## CuAgSe4O10 in P-1
LDA+U results
magnetic moment per atom: 0.0 μB/atom

## L21 Cu<sub>2</sub>MnSb
r2SCAN results
magnetic moment per atom: 1.0 μB/atom

## CuTiY in P4/nmm, No. 129, at the lattice parameters of YScCu
PBEsol results
magnetic moment per atom: 0.1 μB/atom

## GeMn<sub>2</sub> in P6<sub>3</sub>/mmc, No. 194
PBEsol results
magnetic moment per atom: 1.3 μB/atom

## CoNiZn2 in P4/mmm
PBEsol+SOC results
magnetic moment per atom: 0.2 μB/atom

## FeIr<sub>7</sub> in Fm-3m, No. 225, pressurized to 20 GPa
r2SCAN results
remark: not the ground state
magnetic moment per atom: 0.5 μB/atom

## MoS<sub>4</sub>Te in P2/m, No. 10, +1% isotropic strain within the (100) plane
OFR2 results
magnetic moment per atom: 0.3 μB/atom

## AlNiO<sub>3</sub> in R-3, No. 148
r2SCAN results
magnetic moment per atom: 0.2 μB/atom

## GaMn<sub>2</sub>Ta in P4/mmm, No. 123
LDA results
magnetic moment per atom: 0.6 μB/atom

## Co<sub>4</sub>NiPd in P2/m, No. 10
HSE06 results
magnetic moment per atom: 1.6 μB/atom

## AuRh in Fddd, No. 70
PBEsol+SOC results
magnetic moment per atom: 0.4 μB/atom

## IrMoO<sub>6</sub>Ru in P3m1, No. 156, +0.5% isotropic strain within the (0001) plane
PBEsol+U results
magnetic moment per atom: 0.2 μB/atom

## Cu<sub>3</sub>O<sub>8</sub>V<sub>2</sub> in P-1, No. 2
HSE06 results
magnetic moment per atom: 0.2 μB/atom

## F<sub>5</sub>Fr<sub>2</sub>Rh in P4/mmm, No. 123, -3% isotropic strain within the (001) plane
r2SCAN+D3(BJ) results
magnetic moment per atom: 0.0 μB/atom

## GaNiPt<sub>2</sub> in P4/mmm, No. 123, strained +6.75% in shear between [001] and [100]
r2SCAN results
magnetic moment per atom: 0.2 μB/atom

## AuCo<sub>2</sub>Hf in P4/mmm, No. 123
BEEF-vdW results
magnetic moment per atom: 0.2 μB/atom